DFT results

Formula, Symmetry, Functional, net magnetic moment μ [μB per atom]
MnScO3, P-1, r²SCAN+U, 0.00
Y2MgAl4TiO12, Pm, r2SCAN, 0.00